VWSi4 (space group F222), on the lattice of TiWSi4; LDA; electronic density of states near the Fermi level (within about 0.2 eV): 0.546 states/eV per atom
rhombohedral InScAsCl (space group R3m), pressure: 4 GPa; r²SCAN+rVV10 (remark: without LO-TO splitting); highest optical phonon frequency at Γ: 393 1/cm
cubic RbFe2O6 (space group Fd-3m); GGA-PBEsol; mass density: 4.395 g/cm³; average nearest-neighbour interatomic distance: 1.945 Å; lattice parameter a: 9.605 Å; mean distance between the iron site and the 6 closest atoms: 1.820 Å
tetragonal Rb2KMnF7 (space group P4/mbm); r²SCAN; largest local spin magnetic moment μ_spin: 2.820 μ_B
3C-SiC; HSE06@PBE; calculated E_gap: 2.26 eV; vs experiment: band gap 2.39 eV (cubic, 300 K)
orthorhombic MnFe2Pd4Ni5 (space group Pmm2); PET-OMat-S (machine-learned potential); enthalpy of formation: -0.09 eV atom⁻¹
hexagonal TiSiC2 (space group P63mc); GGA-PBEsol; minimum optical phonon frequency ω_min at the Γ point (imaginary modes negative): 102.9 1/cm
orthorhombic PbTiO3 (space group Amm2), biaxially strained by +1.5% in the (001) plane; GW (G0W0 from PBE); calculated Eg^dir: 4.233 eV
orthorhombic Mo2Pt3Pd (space group Pmm2), biaxially strained by +1% in the (001) plane; LDA (VWN); electronic density of states near the Fermi level (within about 0.2 eV): 0.626 states/eV per atom
cubic MnAu (space group Pm-3m), +1% [001] uniaxial strain; vdW-DF; electronic density of states near the Fermi level (within about 0.4 eV): 0.623 states/eV per atom; largest local spin magnetic moment μ_spin: 4.198 μ_B; strain energy: 0.214 meV per atom; uniaxial stress (tension positive): 0.305 GPa; vs experiment: unstrained MnAu (CsCl type, tetragonally distorted at room temperature, P4/mmm): ordered moment 4.6 μB (for Mn, extrapolated to 0 K)
monoclinic ZnReS4 (space group P2/m), pressure: 12 GPa; GGA-PBE; electronic density of states near the Fermi level (within about 0.2 eV): 0.443 states/eV per atom
tetragonal CSi3 (space group P-4m2); LDA; mass density: 2.778 g/cm³; average nearest-neighbour interatomic distance: 2.043 Å; lattice parameter a: 3.396 Å; lattice parameter c: 4.990 Å; mean distance between the carbon site and the 4 closest atoms: 1.969 Å
trigonal ordered Sn0.5Si1.5GeC (space group P3m1); r²SCAN; electronic density of states near the Fermi level (within about 0.2 eV): 0.208 states/eV per atom
tetragonal ordered InP0.5As0.5 (space group P-4m2), biaxially strained by -1.5% in the (001) plane; GGA-PBE; strain energy: 3.320 meV per atom; average in-plane stress (tensile positive): -1.207 GPa
Sc4GaN5 (space group R3m); PET-MAD-S 1.6 (machine-learned potential); enthalpy of formation: -1.60 eV atom⁻¹
orthorhombic YHfCoNi (space group Pmc21), +1.6% [100] uniaxial strain; PET-MAD-S 1.6 (machine-learned potential); atomic volume: 17.6 Å³ per atom